DFT results

[the study of a defect in HSE06 (with r2SCAN's lattice and size correction)] MoBi14O24 in P1, Po atom occupying a Bi lattice site: EA − E_VBM of the defect (HSE06) = 2.97 eV, deepest defect transition level measured from the nearer of the VBM and CBM (HSE06) = 0.94 eV, HSE06 donor transition level of the dopant below the conduction-band minimum = 0.94 eV
[a hydrogen-like model (on r2SCAN's band mass)] stannite-type SnHgCu2Se4, Cu vacancy defect (remark: a hydrogen-like estimate): EA − E_VBM of the defect (HSE06) = 0.12 eV